## Ti2Ag in I4/mmm, (101) surface, 11.4 Å film
PBE results
surface energy: 1.82 J/m2

## Mg2ZnCd3O6 in Cm
SevenNet-l3i5 (machine-learned potential) results
bulk modulus: 105 GPa